First-principles data

Crystal; Space group; System; Method; Remark; Result
PtRu3(100); Imm2; 4.1 Å film; DFT-PBEsol; -; "mean distance to the closest neighbouring atom 2.469 Å; separation of the film's two opposite outermost atomic planes 2.829 Å; shortest interatomic distance d_min 2.359 Å"
B2 RuSc(110); -; 18.2 Å film; DFT-PBEsol; doubtful: it includes the strain energy of another functional's geometry; surface formation energy 2.2 J m⁻²
ordered WGe0.25Si1.75; Amm2; -; DFT-r2SCAN; -; "lattice parameter along the a axis 9.128 Å; b lattice parameter 4.562 Å; unit-cell edge length c 7.849 Å"
Cd6S3SeTe2; P3m1; neutral point defect Se_Te (site 1 of 2), 36-atom cell, from the pure elements; PBE+D3(BJ); doubtful: it includes the strain energy of another functional's geometry; defect formation energy -0.9 eV
Al3ScO6; Cm; neutral point defect Va_O (next to 1 Al and 2 Sc), 30-atom cell; WC; -; "calculated maximum bandgap in the neighbourhood of the Fermi energy 1.810 eV; calculated HOMO-LUMO energy gap ΔE_HL 1.116 eV"
Si6Sn3GeC2; P3; -; DFT-PBEsol; doubtful; "one-third of the trace of the high-frequency dielectric tensor 16.43; zero-frequency electronic refractive index (directional average) 4.053"
RuTiO4(010); Cmmm; 10.0 Å film; revPBE; -; "density of states within about 0.2 eV of the Fermi energy 0.498 states/eV per atom; spin polarization near E_F -23.19 %; largest local spin magnetic moment μ_spin 1.079 μB"
ordered Ga0.5Al0.5N(11-20); R3m; 7.8 Å film; DFT-PBE; -; calculated minimum direct band gap 1.967 eV
NbTi3N4; R-3m; -; WC; -; density of states within about 0.2 eV of the Fermi energy 0.418 states/eV per atom
ordered PtGe0.5Si0.5; Pmma; -; optB88-vdW; doubtful: it includes the strain energy of another functional's geometry; heat of formation -0.3 eV/atom
AlBAsSb(11-20); R3m; 5.8 Å film; DFT-r2SCAN; -; calculated energy band gap 0.2 eV
Pd2TiTe4Se2; P3m1; two-dimensional (2D) nanosheet, 2 layers; PBE+D3(BJ); -; cleavage energy E_cl 0.8 J m⁻²